First-principles data

At the B3LYP-D4/C-PCM level, the first transition state in the wet etching of SiGe by F⁻(aq), modeled as Si-Ge bond breaking in the Si(OH)3-Ge(SiH3)3 cluster (3 further explicit waters, etchant at 1 mol/L, associative path; at this point: Si-F forms) shows a Si-Ge bond distance (bond to the leaving group) of 2.384 angstrom, an imag. freq. (abs. value) of 151 cm-1, a length of the partially formed Si-F bond of 2.244 angstrom and a ∠(forming bond, bond to LG) of 81 degrees.
At the B3LYP-D4/C-PCM level, the first transition state in the aqueous oxidation of the Si-Ge bond of Si(OH)3-GeH3 (a cluster model of SiGe) by peracetic acid with HF (3 further explicit waters, etchant at 1 mol/L, its parts already together, multistep oxidation; at this point: Si-O forms and H transfer) shows a Si-Ge bond distance (bond to the leaving group) of 2.386 angstrom, an imag. freq. (abs. value) of 148 cm-1, a length of the partially formed Si-O bond of 2.220 angstrom and a ∠(forming bond, bond to LG) of 85 degrees.
At the B3LYP-D4/C-PCM level, the second TS in the H3O⁺-mediated acidic hydrolysis of the Si-Ge linkage of Si(OH)3-GeH3, a SiGe cluster, in water (3 further explicit waters, etchant at 1 mol/L, associative path; at this point: Si-Ge breaks and H transfer) shows a Si-Ge bond distance (bond to the leaving group) of 3.111 angstrom and an imag. freq. (abs. value) of 110 cm-1.
According to B3LYP-D4/C-PCM, the first intermediate in the aqueous oxidation of the Si-Ge bond of Si(OH)-Ge at a corner of a ten-atom cage cut from silicon and capped with H, as on a (111) face, with Si elsewhere (a cluster model of SiGe) by H2O2 (3 further explicit waters, etchant at 1 mol/L, multistep oxidation; at this point: adduct) has a Si-Ge bond distance (bond to the leaving group) of 2.579 angstrom.
According to B3LYP-D4/C-PCM, the second intermediate in the aqueous cleavage of the Si-Ge bond of Si(OH)3-GeH3 (a cluster model of SiGe) by F⁻ with NH4⁺ (3 further explicit waters, etchant at 1 mol/L, its parts already together, associative path; at this point: with the bond broken and a new group on the center) has a Si-Ge bond distance (bond to the leaving group) of 4.314 angstrom, a Si–F bond distance (new bond) of 1.612 angstrom and an entering group–reaction centre–leaving group bond angle of 124 degrees.
At the B3LYP-D4/C-PCM level, the second transition state in the aqueous oxidation of the Si-Ge bond of Si(OH)2-Ge on an edge of a ten-atom cage cut from silicon and capped with H, as on a (100) face, with Si elsewhere (a cluster model of SiGe) by H2O2 (3 further explicit waters, etchant at 1 mol/L, multistep oxidation; at this point: 2 H transfers) shows a Si-Ge bond distance (bond to the leaving group) of 2.460 angstrom and an imag. freq. (abs. value) of 512 cm-1.
According to B3LYP-D4/C-PCM, the intermediate in the aqueous oxidation of the Si-Ge bond of SiH2(OH)-GeH3 (a cluster model of SiGe) by H2O2 with HCl (3 further explicit waters, etchant at 1 mol/L, its parts already together, multistep oxidation; at this point: adduct) has a Si-Ge bond distance (bond to the leaving group) of 2.390 angstrom.